We ran PBEsol on Cl substituting for Si at the coincidence interface of B20 CoSi(001) with TiN(001) (areal solute density 1/0.77 nm⁻², commensurate 4:9 surface cells, θ = 0°, ε(TiN) = -2.4%, -2.4%) (remark: the same calculation in r2SCAN missed its lab check; an idealized interface, with no sites tried inside the TiN; the interface was relaxed in a higher electronic state) and found that its free-surface minus interface segregation energy per solute atom (Rice-Wang, negative = embrittling), with the solute on the TiN fracture surface is -1.09 eV.

When F solute at the Σ17 (530)[001] symmetrical tilt GB in bcc W (1 solute atom per 0.88 nm²) is calculated with PBEsol (remark: only its sign in r2SCAN was checked against measurements; a lower, rearranged form isn't counted), the Δ(2γ_int) per solute atom in the Rice-Wang model, solute at its most stable site on either fracture surface (negative = embrittling) is -4.02 eV.

We ran PBEsol on interstitial B at the coincidence interface of Al3Sc(111) with Si-terminated 3C-SiC(111) (areal solute density 1/1.16 nm⁻², commensurate 4:13 surface cells, θ = 13.9°, ε(SiC) = 4.1%, 4.1%) (remark: the same calculation in r2SCAN missed its lab check; an idealized interface, with no sites tried inside the SiC; the conductor would break within itself first) and found that its free-surface minus interface segregation energy per solute atom (Rice-Wang, negative = embrittling), with the solute on the Al3Sc fracture surface is 0.10 eV.

We ran r2SCAN on Zr at the [1-210](10-13) STGB in hcp Ru (tilt axis [1-210], boundary plane (10-13)) (1 solute atom per 0.67 nm²) (remark: only its sign was checked against measurements; the host has moments that may be an artifact) and found that its Δ(2γ_int) per solute atom in the Rice-Wang model, solute at its most stable site on either fracture surface (negative = embrittling) is -0.66 eV and its change in ideal work of separation per area, solute in its most stable free-surface site on either side is -0.16 J/m^2.

When Cl_Si at the CSL interface between B20-type CoSi(001) and Ru(0001) (A = 0.96 nm² per solute, coincidence lattice of 5:15 surface meshes, azimuthal rotation 11.6°, Ru strained by 2.5% and -1.4%) is calculated with PBEsol (remark: the same calculation in r2SCAN missed its lab check; an idealized interface, with no sites tried inside the Ru; the interface was relaxed in a higher electronic state; the conductor would break within itself first), the Rice-Wang ΔW_sep per solute, solute retained on the cleaved Ru surface (< 0 embrittling) is -2.87 eV.

When Ru substituting for Al at the NiAl(110)/Si-terminated 3C-SiC(111) coincidence interface (areal solute density 1/1.16 nm⁻², commensurate 10:14 surface cells, θ = 10.9°, ε(SiC) = 1.4%, -0.6%) is calculated with RPBE (remark: the same calculation in r2SCAN missed its lab check; an idealized interface, with no sites tried inside the SiC), the free-surface minus interface segregation energy per solute atom (Rice-Wang, negative = embrittling), with the solute on the NiAl fracture surface is 0.44 eV.

When Ta on a Sc site at the Σ3 (112)[1-10] symmetric tilt grain boundary of L1_2-ordered Al3Sc (1 solute atom per 1.64 nm²) is calculated with RPBE (remark: not checked against measurements; the cut leaves faces that lie above the crystal's plain ones), the Rice-Wang strengthening energy per solute atom (positive = strengthening, negative = embrittling), solute left at its as-cleaved site is 0.99 eV.

We ran RPBE on indium at the coincidence-lattice interface of iridium (111) with the titanium-terminated (111) face of TiN (areal solute density 1/1.02 nm⁻², commensurate 16:13 surface cells, θ = 13.9°, ε(TiN) = 0.8%, 0.8%) (remark: the same calculation in r2SCAN missed its lab check; an idealized interface, with no sites tried inside the TiN; the conductor would break within itself first) and found that its Rice-Wang ΔW_sep per solute, solute retained on the cleaved Ir surface (< 0 embrittling) is -1.75 eV.

When P substituting for Ti at the coincidence interface of C54 TiSi2(001) with Ta-terminated WC-type TaN(0001) (one solute atom per 1.38 nm², matched at 7:19 surface cells, rotated by 4.2°, TaN strained by -1.2% and -1.8%, with a the shortest axis and c the longest) is calculated with r2SCAN (remark: this method missed its lab check; an idealized interface, with no sites tried inside the TaN; the host has moments that may be an artifact; may depend strongly on the coverage; the conductor would break within itself first), the free-surface minus interface segregation energy per solute atom (Rice-Wang, negative = embrittling), with the solute on the TiSi2 fracture surface is -1.10 eV and the W_sep(segregated) − W_sep(clean) per unit area, solute on the TiSi2 fracture surface is -0.13 J/m^2.

When As at the Mo Σ3 (112) symmetric tilt GB with [1-10] tilt axis (bcc) (1 solute atom per 0.73 nm²) is calculated with PBEsol (remark: only its sign in r2SCAN was checked against measurements), the Δ(2γ_int) per solute atom in the Rice-Wang model, solute at its most stable site on either fracture surface (negative = embrittling) is -2.29 eV.

We ran r2SCAN on Mg impurity at the Sigma 11 (332) symmetric tilt boundary about [1-10] in fcc Al (1 solute atom per 1.12 nm²) (remark: only its sign was checked against measurements) and found that its Δ(2γ_int) per solute atom in the Rice-Wang model, solute at its most stable site on either fracture surface (negative = embrittling) is -0.27 eV and its change in ideal work of separation per area, solute in its most stable free-surface site on either side is -0.04 J/m^2.

We ran PBEsol on Zn at the coincidence interface of Cu(111) with β-Si3N4(0001) (one solute atom per 0.50 nm², matched at 9:1 surface cells, rotated by 0°, Si3N4 strained by -0.3% and -0.3%) (remark: the same calculation in r2SCAN missed its lab check; an idealized interface, with no sites tried inside the Si3N4; the fracture surfaces are metastable; the conductor would break within itself first; holds only for this coverage, as the guest rebuilds the face; includes a transfer of charge that parted faces wouldn't have) and found that its free-surface minus interface segregation energy per solute atom (Rice-Wang, negative = embrittling), with the solute on the Si3N4 fracture surface is -0.81 eV.

When Sn-for-W substitution at the (114)[1-10] symmetric tilt grain boundary in WSi2 with the C11b structure (1 solute atom per 0.82 nm²) is calculated with PBEsol (remark: not checked against measurements), the Δ(2γ_int) per solute atom in the Rice-Wang model, solute at its most stable site on either fracture surface (negative = embrittling) is -3.58 eV.

When interstitial N at the (112)[1-10] symmetric tilt grain boundary in θ-CuAl2 (1 solute atom per 0.83 nm²) is calculated with r2SCAN (remark: not checked against measurements; it's nearly two separate defects in one place; on the faces it's nearly two separate defects; the fracture surfaces are metastable; may depend strongly on the coverage), the Rice-Wang strengthening energy per solute atom (positive = strengthening, negative = embrittling), solute left at its as-cleaved site is 0.57 eV, the change in work of separation per unit area (solute left in its as-cleaved position) is 0.11 J/m^2 and the EFS^seg (interstitial site in bulk CuAl2, solute unmoved by the cleavage, negative = binding) is 0.50 eV.

When the Si→W substitution at the coincident-site-lattice interface of C54 TiSi2(001) and body-centered cubic Ta(110) (1 solute atom per 1.18 nm², 6:15 surface cell match, 10.7° rotation, Ta strained by 1.6% and 0.2%, a < b < c setting) is calculated with PBEsol (remark: the same calculation in r2SCAN missed its lab check; an idealized interface, with no sites tried inside the Ta; the conductor would break within itself first), the Rice-Wang ΔW_sep per solute, solute retained on the cleaved Ta surface (< 0 embrittling) is 2.51 eV.

We ran RPBE on Ti at the coincidence interface of Mo(110) with Ti(0001) (A = 1.05 nm² per solute, coincidence lattice of 15:14 surface meshes, azimuthal rotation 0.4°, Ti strained by 1.4% and -0.6%) (remark: the same calculation in r2SCAN missed its lab check; an idealized interface, with no sites tried inside the Ti; the partner has distorted; a lower, rearranged form isn't counted; the host has moments that may be an artifact) and found that its Rice-Wang ΔW_sep per solute, solute retained on the cleaved Ti surface (< 0 embrittling) is 1.36 eV.

We ran PBEsol on C at the coincidence interface of Cu(111) with W(110) (one solute atom per 1.11 nm², matched at 10:8 surface cells, rotated by 5.3°, W strained by -0.3% and -2.3%) (remark: the same calculation in r2SCAN missed its lab check; an idealized interface, with no sites tried inside the W; the conductor would break within itself first) and found that its Rice-Wang ΔW_sep per solute, solute retained on the cleaved W surface (< 0 embrittling) is -0.88 eV.

When Fe-segregated Mo(001)/TiN(001) coincidence interface (areal solute density 1/0.79 nm⁻², commensurate 8:9 surface cells, θ = 45°, ε(TiN) = -0.7%, -0.7%) is calculated with PBEsol (remark: the same calculation in r2SCAN missed its lab check; an idealized interface, with no sites tried inside the TiN), the free-surface minus interface segregation energy per solute atom (Rice-Wang, negative = embrittling), with the solute on the TiN fracture surface is 4.24 eV.

We ran PBEsol on Nb at the Mo(110)/TaN(0001) coincidence interface with N-terminated WC-type TaN (areal solute density 1/1.05 nm⁻², commensurate 15:14 surface cells, θ = 0.4°, ε(TaN) = 1.4%, -0.7%) (remark: the same calculation in r2SCAN missed its lab check; an idealized interface, with no sites tried inside the TaN; the fracture surfaces are metastable) and found that its Rice-Wang ΔW_sep per solute, solute retained on the cleaved Mo surface (< 0 embrittling) is 0.34 eV.

We ran PBEsol on Cl solute at the coincidence interface between Ru(0001) and Ti(0001) (A = 1.01 nm² per solute, coincidence lattice of 16:13 surface meshes, azimuthal rotation 13.9°, Ti strained by 2.2% and 2.2%) (remark: the same calculation in r2SCAN missed its lab check; an idealized interface, with no sites tried inside the Ti; a lower structure may exist; a lower, rearranged form isn't counted; the conductor would break within itself first) and found that its Rice-Wang ΔW_sep per solute, solute retained on the cleaved Ti surface (< 0 embrittling) is -5.51 eV.

When As on a Si site at the Si-terminated NiSi2(111)/Ti-terminated TiN(111) coincidence interface (areal solute density 1/0.88 nm⁻², commensurate 7:12 surface cells, θ = 10.9°, ε(TiN) = -2.8%, -2.8%) is calculated with RPBE (remark: the same calculation in r2SCAN missed its lab check; an idealized interface, with no sites tried inside the TiN; the conductor would break within itself first), the free-surface minus interface segregation energy per solute atom (Rice-Wang, negative = embrittling), with the solute on the TiN fracture surface is -1.67 eV.

When W substituting for Rh at the Σ3 (111)[1-10] symmetric tilt grain boundary in CsCl-type RhAl (one solute atom per 0.61 nm²) is calculated with RPBE (remark: not checked against measurements; the fracture surfaces are metastable), the Rice-Wang strengthening energy per solute atom (positive = strengthening, negative = embrittling), solute left at its as-cleaved site is 1.18 eV.

When Co replacing Al at the coincidence heterointerface of RuAl(110) and the Ta-terminated (0001) face of WC-prototype TaN (areal solute density 1/1.51 nm⁻², commensurate 6:10 surface cells, θ = 24.7°, ε(TaN) = 1.6%, -0.5%) is calculated with RPBE (remark: the same calculation in r2SCAN missed its lab check; an idealized interface, with no sites tried inside the TaN; the conductor would break within itself first), the free-surface minus interface segregation energy per solute atom (Rice-Wang, negative = embrittling), with the solute on the RuAl fracture surface is 0.45 eV.

When substitutional Al on an Mo site at the coincidence interface between tetragonal MoSi2(110) and Si-terminated cubic 3C-SiC(111) (areal solute density 1/0.71 nm⁻², commensurate 4:9 surface cells, θ = 0.1°, ε(SiC) = -2%, -2.3%) is calculated with PBEsol (remark: the same calculation in r2SCAN missed its lab check; an idealized interface, with no sites tried inside the SiC; includes a transfer of charge that parted faces wouldn't have), the free-surface minus interface segregation energy per solute atom (Rice-Wang, negative = embrittling), with the solute on the SiC fracture surface is -1.38 eV.